DFT results

| compound | symmetry | case | method | result |
|---|---|---|---|---|
| NaMoO$_2$ | R-3m, rhombohedral | temperature: 300 | Boltzmann equation in PET-OMat, on a structure that the potential relaxed and DFT didn't | mean relative phonon linewidth at 300 K (BTE, machine-learning potential) 1.66 %; κ$_C$/(κ$_P$ + κ$_C$) at 300 K (phonon BTE, ML potential) 1.20 %; relative contribution of four-phonon processes to the scattering of heat-carrying modes at 300 K, from the Boltzmann transport equation with a machine-learned potential 15.7 %; phonon mean free path at which the normalized cumulative κ$_L$ reaches 0.5 (BTE with an MLFF, T = 300 K) 25.5 nm |
| Hg$_2$TeI$_2$ | P2$_1$2$_1$2$_1$, orthorhombic | temperature: 300 | Boltzmann equation in PET-MAD, on a structure that the potential relaxed and DFT didn't | mean relative phonon linewidth at 300 K (BTE, machine-learning potential) 19.10 % |